[transition-state theory on rev-vdW-DF2//r²SCAN+rVV10] amorphous Al2O3 with 7.2 OH/nm², reaction [C4H9O3P]H* + MoO2Cl2 → [C4H9O3P]MoOCl2(OH)* at a full inhibitor layer of butylphosphonic acid (bound by BuPO3H2 + OH* → PC4H10O3* + H2O; 5.4 per nm²), 1.11 nm² surface unit cell, gas-phase pressure of 10 Pa (remark: not checked against measurements; an unconfirmed saddle; one patch of a glass that a learned potential made; the product can fall back, so it assumes a further step that takes 1 s; the reference layer relaxed to a lower form; the slab has a lower form; with estimated vibrations): base-10 logarithm of the per-site net rate in s⁻¹ at 250 °C, assuming no competing reactions = -15.7, base-10 logarithm of the per-site net rate in s⁻¹ at 400 °C, assuming no competing reactions = -15.2, base-10 logarithm of the per-site net rate in s⁻¹ at 550 °C, assuming no competing reactions = -14.8
[transition-state theory on optB88-vdW//r²SCAN+rVV10] methylated amorphous SiO2 (a model of SiOCH), with 2.8 Si-CH3 and 1.4 OH per nm², reaction Hacac → acac* + H* (by O-H scission, opening one of the surface's Si-O bonds; Hacac = acetylacetone (enol)), 1.45 nm² cell, gas at 10 Pa (remark: r2SCAN+rVV10 missed its lab check on sticking probabilities; a lower path may exist; one patch of a glass that a learned potential made; the slab may have a lower form; with estimated vibrations): base-10 logarithm of the per-site net rate in s⁻¹ at 150 °C, assuming no competing reactions = -11.1, base-10 logarithm of the per-site net rate in s⁻¹ at 250 °C, assuming no competing reactions = -9.2, base-10 logarithm of the per-site net rate in s⁻¹ at 350 °C, assuming no competing reactions = -8.0, base-10 logarithm of the per-site net rate in s⁻¹ at 450 °C, assuming no competing reactions = -7.8